First-principles data

HSE12s run on WPt5 (space group Cmmm, no. 65) finished: average DOS within approximately ±0.2 eV of the Fermi level = 0.626 states/eV per atom
MVS run on Pt2AgZn2, (100) film, about 7 Å thick (on the ordered crystal's own axes), with Ni for the outermost Pt finished: average DOS within approximately ±0.2 eV of the Fermi level = 0.404 states/eV per atom
HSE06+D3(BJ) run on HfZrTaS6 (space group P312, no. 149) finished: average DOS within approximately ±0.2 eV of the Fermi level = 0.336 states/eV per atom
PBEsol run on Ca4Ag2ZnGa (space group R-3m, no. 166), (11-20) surface, 10.3 Å film finished: average DOS within approximately ±0.2 eV of the Fermi level = 0.734 states/eV per atom
optPBE-vdW run on V2AlC, (11-20) film, about 7 Å thick (on the ordered crystal's own axes), with Sn for the outermost Al finished: average DOS within approximately ±0.2 eV of the Fermi level = 0.760 states/eV per atom
PBEsol run on Ti2ZnGe3 (space group Amm2) finished: average DOS within approximately ±0.2 eV of the Fermi level = 0.505 states/eV per atom
LDA run on PdAuNiSn2 (space group P3m1, no. 156) finished: average DOS within approximately ±0.2 eV of the Fermi level = 0.417 states/eV per atom
HSEsol+SOC run on MgRuGa (space group I4mm, no. 107), (1 1 0) surface, 9.0 Å film finished: average DOS within approximately ±0.2 eV of the Fermi level = 0.385 states/eV per atom
HSE06 run on Hf2V2C3 (space group C2/m), (001) surface, 5.0 Å film finished: average DOS within approximately ±0.2 eV of the Fermi level = 0.588 states/eV per atom
HSE06 run on Ti2As (space group I4/mmm, no. 139) finished: average DOS within approximately ±0.2 eV of the Fermi level = 0.427 states/eV per atom
PBEsol run on CoPt (space group I41/amd), (110) surface, 9.2 Å film finished: average DOS within approximately ±0.2 eV of the Fermi level = 1.247 states/eV per atom, spin polarisation in the vicinity of the Fermi level = -67.13 %, maximum site-projected spin moment = 2.069 Bohr magnetons
LDA run on Y3PdIn2Al3 (space group P-62m, no. 189), (10-10) surface, 6.2 Å film finished: average DOS within approximately ±0.2 eV of the Fermi level = 0.983 states/eV per atom
PBEsol run on CaScTaIr2, thin film exposing the (100) face, about 9 Å thick finished: average DOS within approximately ±0.2 eV of the Fermi level = 0.864 states/eV per atom
PBEsol run on BaAu4As2 (space group C2/m, no. 12), (1 0 0) surface, 4.0 Å film finished: average DOS within approximately ±0.2 eV of the Fermi level = 0.584 states/eV per atom
PBEsol run on Hf2CrB6 (space group P6/mmm), (10-10) surface, 18.4 Å film finished: average DOS within approximately ±0.2 eV of the Fermi level = 0.284 states/eV per atom, spin polarisation in the vicinity of the Fermi level = 29.77 %, maximum site-projected spin moment = 1.596 Bohr magnetons
mBEEF run on TaSnS4 (space group C2/m, no. 12), atomically thin sheet, 5 layers finished: average DOS within approximately ±0.2 eV of the Fermi level = 0.400 states/eV per atom